Computed values

Formula; Symmetry; Functional; E_form [eV/atom]
MgIrF6; P312; r2SCAN; -2.47